Simulation summary

With DFT (r2SCAN), we obtain for trigonal Sr3FeV2O9 (strontium iron vanadium oxide) [No. 164] a net magnetization of 0.27 μ_B/atom.

Calculations on monoclinic ordered Hf0.5Ti0.5O2 [No. 5] with B3LYP yield a theoretical minimum direct energy gap of 4.627 eV.